DFT results

Within GGA-PBEsol, a neutral N-on-P antisite (site 2 of 2) in B6N3P2As [P3m1] (48-atom cell, from the pure elements) is found to have a formation energy of -1.29 eV.